DFT results

C6H16Al2Cl4N2 (P-1) was studied in GLLB-SC, where its hole effective mass (harmonic mean over directions) equals 3.587 m_0. CTe2 (Pbcn, No. 60) (under 2 GPa) was studied in vdW-DF3-opt1, where its density of electronic states g(E) within roughly 0.4 eV on either side of the Fermi level equals 0.416 states/eV per atom.